- alpha-Al2O3, copper–nitrogen defect pair (Cu_{i}–N_{O}), charge -1, spin 1/2, about C1 symmetry, nucleus: Cu with 1 N at 1.93 Å, 3 O at 2.01 to 2.29 Å and 2 Al at 2.12 to 2.25 Å, part of the defect, 2.12 Å from the atom with the most spin: r²SCAN on HSE06 geometries (remark: not checked against measurements; this charge is never the stable one) quadrupole coupling eQVzz/h of ⁶³Cu 55.2 MHz
- cassiterite (SnO2), copper incorporated on the tin sublattice (Cu_{Sn}), charge 0, spin 3/2, about C2v symmetry, nucleus: Cu with 6 O at 1.92 to 2.08 Å, part of the defect and with the most spin: r²SCAN on HSE06 geometries (remark: not checked against measurements; the ground state is unsure) quadrupole coupling eQVzz/h of ⁶³Cu -2.92 MHz
- wurtzite ZnO in P63mc, no. 186, sulfur–copper defect pair (S_{O}–Cu_{Zn}), charge 0, spin 1/2, about Cs symmetry, nucleus: Cu with 3 O at 1.91 to 2.12 Å and 1 S at 2.22 Å, part of the defect and with the most spin: DD-PBE0 on HSE06 geometries (remark: not checked against measurements) quadrupole coupling eQVzz/h of ⁶³Cu 116 MHz